Simulation summary

Compound & Space group & Theory & Result & experimental value \\
\hline
Mn$_4$Rh$_5$As & P4/m & DFT (r2SCAN) & density 9.56 g/cm^3; atomisation energy per atom 4.77 eV atom⁻¹; N(E$_F$) 0.331 per eV per atom & - \\
double perovskite Cs$_2$NaYBr$_6$ & - & r2SCAN+rVV10 & density 4.04 g/cm^3; energy relative to the most stable decomposition products -15 meV atom⁻¹; atomisation energy per atom 3.70 eV atom⁻¹ & Cs2NaYBr6 (Fm-3m): density 3.9 g/cm³ (Ce-doped) \\